Compound  System  Functional  Remark  Result
amorphous form of InGaZnO4  Ga atom (bonded to 4 O; 3.94 Å from the defect) at an O vacancy holding one H (charge +1; as H on metal; the missing O was bonded to 1 In, 1 Ga and 2 Zn; nearest metals Ga at 1.9 Å, In at 2.3 Å, Zn at 2.6 Å, Zn at 3.1 Å and In at 3.6 Å)  LAK on r2SCAN geometries  such values missed their lab check; a learned potential made the glass; includes a lasting rearrangement of the glass  quadrupole coupling C_Q of ⁷¹Ga 18.2 MHz
amorphous form of Ga2O3  Ga atom (bonded to 4 O at 1.83 to 1.89 Å) (the higher in coupling of 2 such), defect-free, quenched sample 3  HSE06 on r2SCAN geometries  such values missed their lab check; a learned potential made the glass  quadrupole coupling C_Q of ⁷¹Ga -12.4 MHz
non-crystalline In–Ga–Zn oxide with [In]:[Ga]:[Zn] = 1:3:2  Ga atom (neighbours O at 1.90, 1.95, 1.98 and 2.03 Å; H at 1.69 Å; nearest metal Zn at 2.82 Å; 1.69 Å from the defect) at an O vacancy holding one H (charge -1; as H on metal; the missing O was bonded to 1 Ga and 3 Zn; nearest metals Ga at 1.6 Å, Zn at 1.6 Å, Ga at 2.0 Å, Ga at 3.2 Å and Ga at 3.3 Å)  HSE06 on r2SCAN geometries  such values missed their lab check; a learned potential made the glass; it may ionize in a larger cell; metals trap two of the electrons, and in HSE06 such forms are almost never as stable as charge +1  quadrupole coupling C_Q of ⁷¹Ga -20.4 MHz; field-gradient asymmetry η 0.78